Calculations on a neutral zirconium vacancy (next to 2 S and 4 Se) in HfSSe3Zr (space group P2/m, no. 10) (24 atoms/cell) with r²SCAN+D3(BJ) yield a mean radial displacement of the defect's first coordination shell (positive outward) of -0.194 Å and a maximum change in position of a host atom of 1.545 Å.
With DFT-r2SCAN, we obtain for a neutral Ga-on-Si antisite (4-fold site) in La2Ni4GaSi3 (space group P-4m2) (30-atom cell) a mean radial displacement of the defect's first coordination shell (positive outward) of 0.091 Å and a maximum change in position of a host atom of 0.091 Å.
With DFT-r2SCAN, we obtain for a neutral arsenic vacancy (site 2 of 4) in AsGaInP (space group R3m, no. 160) (48 atoms/cell) a mean radial displacement of the defect's first coordination shell (positive outward) of -0.251 Å and a maximum change in position of a host atom of 0.443 Å.
With DFT-r2SCAN, we obtain for a neutral aluminum antisite on the platinum site in AlPtV6 (space group Pm-3, no. 200) (32 atoms/cell) a mean radial displacement of the defect's first coordination shell (positive outward) of -0.016 Å and a maximum change in position of a host atom of 0.051 Å.
Calculations on a neutral gold vacancy in Au2Ge2La (space group I4/mmm, no. 139) (25 atoms/cell) with DFT-r2SCAN yield a mean radial displacement of the defect's first coordination shell (positive outward) of -0.096 Å and a maximum change in position of a host atom of 0.124 Å.
Calculations on a neutral niobium antisite on the molybdenum site (site 3 of 3) in Mo6NbTa (space group P4/mmm, no. 123) (32 atoms/cell) with DFT-r2SCAN yield a mean radial displacement of the defect's first coordination shell (positive outward) of 0.021 Å and a maximum change in position of a host atom of 0.026 Å.
With DFT-r2SCAN, we obtain for a neutral phosphorus vacancy (site 1 of 2) in In3N2P (space group P3m1, no. 156) (36 atoms/cell) a mean radial displacement of the defect's first coordination shell (positive outward) of -0.165 Å and a maximum change in position of a host atom of 0.353 Å.
Calculations on a neutral iron antisite on the cobalt site in Co2Fe3Rh (space group P4/mmm, no. 123) (24 atoms/cell) with DFT-r2SCAN yield a mean radial displacement of the defect's first coordination shell (positive outward) of 0.003 Å and a maximum change in position of a host atom of 0.005 Å.
With DFT-r2SCAN, we obtain for a neutral phosphorus vacancy (site 3 of 6) in AlGa7P8 (space group Pm, no. 6) (32 atoms/cell) a mean radial displacement of the defect's first coordination shell (positive outward) of -0.144 Å and a maximum change in position of a host atom of 0.576 Å.
With DFT-r2SCAN, we obtain for a neutral gallium vacancy in AlAs3Ga2 (space group I-4m2, no. 119) (30 atoms/cell) a mean radial displacement of the defect's first coordination shell (positive outward) of -0.102 Å and a maximum change in position of a host atom of 0.103 Å.
Calculations on a neutral Ta vacancy (site 1 of 3) in Hf3Ta4NbC8 (space group P2/m) (32-atom cell) with DFT-r2SCAN yield a mean radial displacement of the defect's first coordination shell (positive outward) of 0.066 Å and a maximum change in position of a host atom of 0.105 Å.
Calculations on a neutral nitrogen vacancy in NTiV (space group P3m1, no. 156) (27 atoms/cell) with DFT-r2SCAN yield a mean radial displacement of the defect's first coordination shell (positive outward) of 0.059 Å and a maximum change in position of a host atom of 0.063 Å.
With DFT-r2SCAN, we obtain for a neutral molybdenum antisite on the tungsten site in Mo3W (space group Pm-3n, no. 223) (32 atoms/cell) a mean radial displacement of the defect's first coordination shell (positive outward) of 0.001 Å and a maximum change in position of a host atom of 0.002 Å.
Calculations on a neutral antimony vacancy in Ba6GaSb2 (space group P31m, no. 157) (27 atoms/cell) with DFT-r2SCAN yield a mean radial displacement of the defect's first coordination shell (positive outward) of 0.051 Å and a maximum change in position of a host atom of 0.231 Å.
With DFT-r2SCAN, we obtain for a neutral molybdenum vacancy (next to 4 Mo and 4 Ta) in Mo3Ta5 (space group Pmm2, no. 25) (32 atoms/cell) a mean radial displacement of the defect's first coordination shell (positive outward) of -0.055 Å and a maximum change in position of a host atom of 0.091 Å.
Calculations on a neutral gallium vacancy (14-fold site) in Co4Ga8Y (space group I4/mmm, no. 139) (26 atoms/cell) with DFT-r2SCAN yield a mean radial displacement of the defect's first coordination shell (positive outward) of -0.023 Å and a maximum change in position of a host atom of 0.526 Å.
With DFT-r2SCAN, we obtain for a neutral Pb-on-P antisite in PbGeP2O8 (space group C2/c) (48-atom cell) a mean radial displacement of the defect's first coordination shell (positive outward) of 0.419 Å and a maximum change in position of a host atom of 0.864 Å.
With DFT-PBEsol, we obtain for a neutral silver vacancy (site 2 of 2) in Ag3Se2TaTe2 (space group Cmm2, no. 35) (32 atoms/cell) a mean radial displacement of the defect's first coordination shell (positive outward) of -0.197 Å and a maximum change in position of a host atom of 0.244 Å.
With DFT-r2SCAN, we obtain for a neutral arsenic vacancy (site 1 of 3) in AlAs7Ga6 (space group R3, no. 146) (42 atoms/cell) a mean radial displacement of the defect's first coordination shell (positive outward) of -0.256 Å and a maximum change in position of a host atom of 0.301 Å.
Calculations on a neutral arsenic antisite on the phosphorus site (site 2 of 7) in Al3AsIn5P7 (space group R3m, no. 160) (64 atoms/cell) with DFT-r2SCAN yield a mean radial displacement of the defect's first coordination shell (positive outward) of 0.054 Å and a maximum change in position of a host atom of 0.070 Å.
With DFT-r2SCAN, we obtain for a neutral zirconium vacancy (site 2 of 2) in C5HfZr4 (space group C2/m, no. 12) (30 atoms/cell) a mean radial displacement of the defect's first coordination shell (positive outward) of 0.144 Å and a maximum change in position of a host atom of 0.147 Å.
Calculations on a neutral palladium vacancy (site 4 of 4) in Hf2MgPd9 (space group P4/mmm, no. 123) (24 atoms/cell) with DFT-r2SCAN yield a mean radial displacement of the defect's first coordination shell (positive outward) of -0.025 Å and a maximum change in position of a host atom of 0.079 Å.
Calculations on a neutral tantalum vacancy in Fe4ScTa (space group F-43m, no. 216) (24 atoms/cell) with DFT-r2SCAN yield a mean radial displacement of the defect's first coordination shell (positive outward) of -0.004 Å and a maximum change in position of a host atom of 0.281 Å.
Calculations on a neutral palladium vacancy in La4PdRh (space group P4/mcc, no. 124) (24 atoms/cell) with DFT-r2SCAN yield a mean radial displacement of the defect's first coordination shell (positive outward) of 0.009 Å and a maximum change in position of a host atom of 0.113 Å.
With DFT-r2SCAN, we obtain for a neutral aluminum antisite on the gallium site in Al6CoGa2 (space group P31m, no. 157) (54 atoms/cell) a mean radial displacement of the defect's first coordination shell (positive outward) of 0.015 Å and a maximum change in position of a host atom of 0.067 Å.
Calculations on a neutral scandium antisite on the arsenic site (site 2 of 2) in As3S2Sc6Se (space group C2/m, no. 12) (36 atoms/cell) with DFT-r2SCAN yield a mean radial displacement of the defect's first coordination shell (positive outward) of 0.176 Å and a maximum change in position of a host atom of 0.512 Å.
Calculations on a neutral antimony vacancy in AlAs2In3Sb2 (space group Amm2, no. 38) (32 atoms/cell) with DFT-r2SCAN yield a mean radial displacement of the defect's first coordination shell (positive outward) of -0.216 Å and a maximum change in position of a host atom of 0.630 Å.
Calculations on a neutral chromium vacancy (4-fold site) in AgCr3O8 (space group P-1, no. 2) (36 atoms/cell) with DFT-r2SCAN yield a mean radial displacement of the defect's first coordination shell (positive outward) of 0.157 Å and a maximum change in position of a host atom of 1.143 Å.
With DFT-r2SCAN, we obtain for a neutral silver vacancy in AgCa2In8 (space group P4/mmm, no. 123) (44 atoms/cell) a mean radial displacement of the defect's first coordination shell (positive outward) of -0.162 Å and a maximum change in position of a host atom of 0.163 Å.
With DFT-r2SCAN, we obtain for a neutral iron vacancy in FeNi6Rh (space group P4/mmm, no. 123) (32 atoms/cell) a mean radial displacement of the defect's first coordination shell (positive outward) of -0.022 Å and a maximum change in position of a host atom of 0.026 Å.
With DFT-r2SCAN, we obtain for a neutral gallium vacancy (next to 2 As and 2 Sb) in As3Ga3InSb (space group Amm2, no. 38) (32 atoms/cell) a mean radial displacement of the defect's first coordination shell (positive outward) of -0.263 Å and a maximum change in position of a host atom of 0.389 Å.
Calculations on a neutral molybdenum antisite on the nickel site in MoNiP2Sr (space group I-4m2, no. 119) (25 atoms/cell) with DFT-r2SCAN yield a mean radial displacement of the defect's first coordination shell (positive outward) of 0.111 Å and a maximum change in position of a host atom of 0.112 Å.